Q: What does PET-MAD-S 1.6 (machine-learned potential) give for Ti substituting for Nb in TaNb2C3 (space group P-3m1) (1 in 8)?
A: The substitution energy is -0.94 eV.

Task: estimate the MACE-MPA-0 (machine-learned potential) result for monoclinic hafnium titanium tin sulfide HfTiSn$_2$S$_8$ (space group No. 12).
Answer: shear modulus (Hill average) 24.28 GPa, Young's modulus (Hill average) 61.93 GPa, highest zone-centre vibration of the computed cell 325.5 cm⁻¹, energy of mixing from TiSnS4 and HfSnS4 in the Imma structure 1.450 meV/atom, Poisson's ratio (Hill average) 0.275 and longitudinal speed of sound in a polycrystal 4.248 km/s

Q: What does PBE0 give for the (11-20) facet of rhombohedral scandium cadmium indium oxide ScCdInO$_4$ (space group No. 160) (film thickness 5.1 Å)?
A: The electron affinity is 2.93 eV.

Q: What does rev-vdW-DF2 give for a W substitutional on Nb in rhombohedral HfNbCN (space group No. 160) (1/7 substitution) (remark: doubtful: it includes the strain energy of another functional's geometry)?
A: The substitution energy is 1.75 eV.

Q: What does optB88-vdW give for MnFePdNi (space group P4mm)?
A: The net magnetic moment is 1.85 μB/atom.

Q: What does DFT (PBEsol) give for the (11-20) facet of rhombohedral tin germanide SnGe$_3$ (space group No. 160) (d$_{slab}$ = 8.4 Å, hydrogen termination)?
A: The calculated band gap is 0.73 eV.

Q: What does PBE+D3(BJ) give for BaLa2Cl8 (space group C2/m)?
A: The calculated smallest direct gap is 3.988 eV.

Q: What does PET-OMat-S (machine-learned potential) give for a neutral Ge monovacancy (site 1 of 2) in orthorhombic Ge$_3$Si$_5$ (space group No. 38) (+4.5% biaxial (001) strain, 32-atom supercell, Ge-rich conditions)?
A: The formation energy is 3.50 eV.

Q: What does rSCAN give for orthorhombic PbSiGe$_6$ (space group No. 38)?
A: The calculated band gap is 0.00 eV.

Task: estimate the DFT (PBEsol) result for the (110) facet of alpha′-CoFe (film thickness 11.9 Å).
Answer: net magnetic moment 2.24 μB/atom

Q: What does DFT (PBE) give for triclinic CaMgGe$_4$O$_{10}$ (space group No. 1)?
A: The energy of mixing from CaGe2O5 and MgGe2O5 in the P-1 structure is 15.74 meV/atom.

Q: What does PBE+rVV10L give for Al4P3As (space group I212121) (remark: doubtful: it includes the strain energy of another functional's geometry)?
A: The formation energy is -0.57 eV/atom.

Task: estimate the r²SCAN+D3(BJ) result for Bi2Sb2S3TeSe2 (space group Pm).
Answer: formation energy -0.35 eV/atom

Task: estimate the DFT (r2SCAN) result for orthorhombic hafnium tantalum niobium carbide HfTaNbC$_3$ (space group No. 44).
Answer: lattice constant a 3.197 Å, lattice constant b 4.524 Å, lattice constant c 9.591 Å, density 11.69 g/cm³, mean distance to the nearest neighbour 2.248 Å and shortest distance between two atoms 2.233 Å

Q: What does DFT (PBEsol) give for the (11-20) facet of trigonal MnHgSeTe (space group No. 156) (film thickness 6.6 Å) (remark: not the ground state)?
A: The largest spin moment on one atom is 4.152 μB.

Q: What does HSE06@PBE give for a thin film exposing the (0001) face of silicon dioxide (t ≈ 13 Å, outermost O atoms replaced with S)?
A: The calculated smallest direct gap is 4.290 eV.

Task: estimate the DFT (PBE) result for a neutral Si-on-Ta antisite defect (site 1 of 3) in trigonal TaSiC$_2$ (space group No. 156) (36-atom supercell, referenced to the pure elements) (remark: doubtful: it includes the strain energy of another functional's geometry).
Answer: formation energy 0.44 eV

Q: What does DFT (r2SCAN) give for a Mo substitutional on Zr in orthorhombic zirconium titanium nitride ZrTi$_3$N$_4$ (space group No. 65) (1/4 substitution) (remark: doubtful: it includes the strain energy of another functional's geometry)?
A: The substitution energy is 2.72 eV.

Task: estimate the Stillinger-Weber (force field) result for the (11-20) surface of 15R-ZnS (space group R3m) (7.7 Å film).
Answer: surface energy 1.19 J/m2

Q: What does DFT (LDA) give for a neutral Ti monovacancy in Ti$_2$InN MAX phase (32-atom simulation cell)?
A: The density of states within about 0.4 eV of the Fermi level is 0.451 states/eV per atom.

Q: What does PET-OMat-S (machine-learned potential) give for WGeSi (space group I4mm)?
A: The bulk modulus is 189 GPa.

Task: estimate the LAK result for SnCSi10 (space group C222) (remark: doubtful: it includes the strain energy of another functional's geometry).
Answer: energy of mixing from CSi5 and SnSi5 in the I-4m2 structure -8.723 meV/atom

Task: estimate the DFT (PBE) result for Ni2CuTe4 (space group Fd-3m) (remark: doubtful: it includes the strain energy of another functional's geometry).
Answer: formation energy -0.17 eV/atom

Q: What does DFT (PBE) give for the (110) facet of fluorite cadmium(II) fluoride (space group No. 225) (film thickness 9.4 Å)?
A: The ionization energy is 7.01 eV.
In the lab, CdF2 (Fm-3m) shows an ionisation energy of 11.7 eV (photoemission threshold, UPS).

Task: estimate the DFT (PBE) result for a neutral H interstitial in SiC (space group P63/mmc) (48-atom cell, C-rich) (remark: doubtful: it includes the strain energy of another functional's geometry).
Answer: formation energy 1.65 eV

Q: What does DFT (PBEsol) give for the (11-20) facet of α-tantalum hemicarbide (film thickness 6.2 Å)?
A: The calculated band gap is 0.00 eV.
As measured, bulk Ta2C (P-3m1) has a band gap of 0 eV (a metal, no gap).

Q: What does DFT (PBEsol) give for the (111) facet of cubic Mg$_3$Sc intermetallic (space group No. 221) (film thickness 7.8 Å)?
A: The mean distance to the nearest neighbour is 3.135 Å, the distance between the film's outermost nuclei is 5.147 Å and the shortest distance between two atoms is 3.128 Å.

Task: estimate the SCAN result for a Sn substitutional on Al in trigonal Ga$_2$AlAs$_2$Sb (space group No. 156) (1/4 substitution) (remark: doubtful: it includes the strain energy of another functional's geometry).
Answer: substitution energy 1.51 eV

Q: What does vdW-DF-C09 give for LaLuAl2O6 (space group R3) (remark: doubtful)?
A: The hole mass (harmonic mean over directions) is 0.943 m_e.

Task: estimate the DFT (PBEsol) result for a neutral P monovacancy (next to 1 Al and 3 In) in monoclinic indium gallium aluminum phosphide In$_2$Ga$_2$AlP$_5$ (space group No. 8) (30-atom supercell, referenced to the pure elements) (remark: doubtful: it includes the strain energy of another functional's geometry).
Answer: formation energy 2.41 eV

Q: What does DFT (PBE) give for an atomically thin sheet of Sn$_2$Ge$_2$H (outermost H replaced by Br) (remark: doubtful)?
A: The work function is 5.79 eV.

Task: estimate the DFT (r2SCAN) result for dhcp cobalt.
Answer: density of states within about 0.2 eV of the Fermi level 0.701 states/eV per atom, mean Fermi velocity 3.944 10⁵ m/s, spin polarisation near the Fermi level -63.33 % and largest spin moment on one atom 1.866 μB
In the lab, Co (phase not stated) shows an ordered moment of 1.71 μB (for Co, net of 3d and 4s parts, neutron diffraction).